* RhCoNi2Ag2 [P1]: PET-OMat-S (machine-learned potential) energy relative to the composition-weighted average of RhCo3Ag2 and RhNi3Ag2 in their Cm forms 6.283 meV atom⁻¹
* Ag2NiCo2Rh [P1, triclinic]: DFT-HSE06 (remark: doubtful: it includes the strain energy of another functional's geometry) energy relative to the composition-weighted average of RhCo3Ag2 and RhNi3Ag2 in their Cm forms -16.25 meV atom⁻¹